Calculations on the band of the skeletal bend at Mo bonded to five C and O (mixed with the skeletal bend at C bonded to Mo and O; 2 modes per cell) at the reacting site after the step Mo(CO)6 → Mo(CO)5* + CO on hydroxylated (101) face of α-cristobalite SiO$_2$ with 4.9 OH nm⁻² present as single silanols (A$_{cell}$ = 1.6 nm²) with r2SCAN+rVV10 (remark: not checked against measurements; the product may have lower forms) yield an infrared band strength per cell for out-of-plane polarisation of 35 km/mol.
Calculations on the band of the O-H stretch of OH bonded to Ga and W (one mode per cell) at the reacting site after the step O-WF5* + H2O → O-WF4(OH)* + HF (earlier: WF6 binds at O-H and loses F as HF) on amorphous InGaZnO$_4$ surface carrying 6.9 × 10¹⁴ OH/cm² (A$_{cell}$ = 1.2 nm²) with PBEsol (remark: not checked against measurements; one small patch, and a learned potential made the glass; the product may have lower forms) yield an infrared band strength per cell for out-of-plane polarisation of 59 km/mol.
Calculations on the band of the antisymmetric C-H stretch of CH3 bonded to three Ru (4 modes per cell) at the reacting site before the step AlMe2* → AlMe* + Me* (earlier: AlMe3 monomer dissociates at its bond to Me) on bare Ru(0001) (1.0 nm² cell) with rev-vdW-DF2 (remark: not checked against measurements; one Me had left the Al atom beforehand, which the equation doesn't show; other bonds also changed, which the equation doesn't show) yield an infrared band strength per cell for out-of-plane polarisation of 0.1 km/mol.
Calculations on the band of the antisymmetric C-H stretch of CH3 bonded to Si (5 modes per cell) at the reacting site after the step SiMe3Cl → SiMe3* + Cl* on m-HfO$_2$($\bar{1}$11) surface without adsorbates (A$_{cell}$ = 1.3 nm²) with PBEsol (remark: not checked against measurements; the product may have lower forms) yield an infrared band strength per cell for out-of-plane polarisation of 4.1 km/mol.
With rev-vdW-DF2, we obtain for the band of the O-H stretch of OH bonded to Al (one mode per cell) on AlN(0001), with OH on three in four of the top Al atoms and H2O on the rest (1.0 nm² cell) (remark: not checked against measurements; the slab has an unscreened polarization field) an infrared band strength per cell for out-of-plane polarisation of 8.3 km/mol.
Calculations on the band of the twist of NH2 bonded to Hf and Si (mixed with the rock of NH2 bonded to Hf and Si; the lower in wavenumber of 2 such; one mode per cell) at the reacting site after the step N-H* + N-Hf(NH2)3* → (N)2Hf(NH2)2* + NH3 (earlier: HfCl4 binds at N-H and loses Cl as HCl, then NH3 replaces the grafted group's Cl with NH2, releasing HCl (three times)) on β-phase Si$_3$N$_4$ (0001) surface with areal densities of 6.0 NH$_2$/nm² and 6.0 NH/nm² (A$_{cell}$ = 1.5 nm²) with PBEsol (remark: not checked against measurements; the product may have lower forms) yield an infrared band strength per cell for out-of-plane polarisation of 91 km/mol.
With rev-vdW-DF2, we obtain for the band of the antisymmetric N-C stretch of CH3 bonded to N (3 modes per cell) at the reacting site after the step Ge-H* + Hf(NMe2)4 → Ge-Hf(NMe2)3* + HNMe2 on Ge(111), with one H on each top Ge atom (1.2 nm² cell) (remark: not checked against measurements; the product may have lower forms) an infrared band strength per cell for out-of-plane polarisation of 7.5 km/mol.
With rev-vdW-DF2, we obtain for the band of the symmetric Ir-Si stretch of SiH2 bonded to three Ir (mixed with the rock of SiH2 bonded to three Ir; bend of IrH bonded to 9 Ir and Si; one mode per cell) at the reacting site before the step SiH3* → SiH2* + H* (earlier: SiH4 dissociates at its bond to H) on bare Ir(111) (1.0 nm² cell) (remark: not checked against measurements; one H had left the Si atom beforehand, which the equation doesn't show) an infrared band strength per cell for out-of-plane polarisation of 0.8 km/mol.
Calculations on the band of the C-O stretch of O bonded to C and W (mixed with the antisymmetric deformation of CH3 bonded to C; the higher in wavenumber of 2 such; one mode per cell) at the reacting site after the step Ru(dmbd)(CO)3 → Ru(dmbd)(CO)2* + CO* (dmbd = 2,3-dimethylbutadiene) on pristine W(110) slab (A$_{cell}$ = 1.1 nm²) with rev-vdW-DF2 (remark: not checked against measurements; the product may have lower forms) yield an infrared band strength per cell for out-of-plane polarisation of 7.2 km/mol.
With PBEsol, we obtain for the band of the symmetric Mo-O stretch of O bonded to Mo (one mode per cell) at the reacting site after the step O-H* + MoO2Cl2 → O-MoO2Cl* + HCl on GaAs(110) passivated with one OH group on every outermost Ga and one H atom on every outermost As (A$_{cell}$ = 1.4 nm²) (remark: not checked against measurements; the product may have lower forms) an infrared band strength per cell for out-of-plane polarisation of 20 km/mol.
Calculations on the band of the symmetric Sn-H stretch of SnH3 bonded to Ge (one mode per cell) at the reacting site after the step SnH4(g) → SnH3* + H* (at neighbouring atoms of two dimers in one row (bare Ge and bare Ge)) on clean Si(001)-2×1 (2.4 nm² cell) with PBEsol (remark: not checked against measurements; the product may have lower forms) yield an infrared band strength per cell for out-of-plane polarisation of 32 km/mol.
Calculations on the band of the antisymmetric La-O stretch of O bonded to Hf and three La (mixed with the Hf-O stretch of OH bonded to Hf and two La; skeletal bend at La bonded to eight O; one mode per cell) at the reacting site after the step O-H* + HfCl4 → O-HfCl3* + HCl on hydroxyl-terminated hexagonal La$_2$O$_3$(0001) with a surface OH density of 10.0 nm⁻² (A$_{cell}$ = 1.2 nm²) with r2SCAN+rVV10 (remark: not checked against measurements; one of several forms of this termination; the product may have lower forms) yield an infrared band strength per cell for out-of-plane polarisation of 0.1 km/mol.
With rev-vdW-DF2, we obtain for the band of the antisymmetric C-H stretch of CH2 bonded to C and S (mixed with the antisymmetric C-H stretch of CH3 bonded to C; one mode per cell) at the reacting site after the step EtSH → SEt* + H* (EtSH dissociates at a bond to H) on bare Mo(110) (1.1 nm² cell) (remark: not checked against measurements; the product may have lower forms) an infrared band strength per cell for out-of-plane polarisation of 0.2 km/mol.
Calculations on the band of the O-H stretch of hydrogen-bonded OH bonded to two Al (the higher in wavenumber of 2 such; one mode per cell) on amorphous Al$_2$O$_3$ surface carrying 7.2 × 10¹⁴ OH/cm² (A$_{cell}$ = 1.1 nm²) with PBEsol (remark: not checked against measurements; one small patch, and a learned potential made the glass; rough, from few k-points) yield an infrared intensity per cell, sum of the two in-plane polarizations of 130 km/mol.
Calculations on the band of the Si-H stretch of SiH bonded to two C and Si (one mode per cell) beside the reacting site before the step C2H2(g) → C2H2* (at the two atoms of one dimer (bare Si and bare Si)) on otherwise H-saturated 3C-SiC(001)-2×1 (A$_{cell}$ = 1.5 nm²) with rev-vdW-DF2 (remark: not checked against measurements) yield an infrared band strength per cell for out-of-plane polarisation of 6.8 km/mol.
Calculations on the band of the Hf-Cl stretch of Cl bonded to Hf (one mode per cell) at the reacting site after the step O-HfCl3* + H2O → O-HfCl2(OH)* + HCl (earlier: HfCl4 binds at O-H and loses Cl as HCl) on hydroxylated m-ZrO$_2$($\bar{1}$11) surface at a bridging OH coverage of 4.5 nm⁻² (A$_{cell}$ = 1.3 nm²) with PBEsol (remark: not checked against measurements; the product may have lower forms; less sure, as it couples to atoms that were held; rough, from few k-points) yield an infrared intensity per cell, sum of the two in-plane polarizations of 79 km/mol.